the La-Pd-Cu compound La2Pd3Cu2 (Cmcm) was studied in r2SCAN meta-GGA, where its Im ε_inter at ħω = 0.5 eV equals 59, its Im ε_inter at ħω = 0.75 eV equals 51, its Im ε_inter at ħω = 1 eV equals 36, its Im ε_inter at ħω = 1.25 eV equals 21, its Im ε_inter at ħω = 1.5 eV equals 19 and its Im ε_inter at ħω = 2 eV equals 15.
Y4HfRh5 (P4/mmm) was studied in r2SCAN meta-GGA, where its enthalpy of formation equals -0.88 eV per atom.